Calculated properties

| Formula | System | Method | Remark | Shortest F-Al distance from the solute [Å] | Shortest F-Sc distance from the solute [Å] | Shortest F-N distance from the solute [Å] | net Bader charge of the F solute [e] | Site volume of the F solute from Voronoi tessellation [Å³] |
|---|---|---|---|---|---|---|---|---|
| fluorine interstitial at the coincident-site interface joining Al₃Sc(111) to the N-terminated WC-type TaN(0001) face | minimum-energy site, areal solute density 1/0.87 nm⁻², commensurate 1:4 surface cells, θ = 0°, ε(TaN) = -1.6%, -1.6% | r²SCAN | an idealized interface, with no sites tried inside the TaN | 1.93 | 2.05 | 2.47 | -1.03 | 10.7 |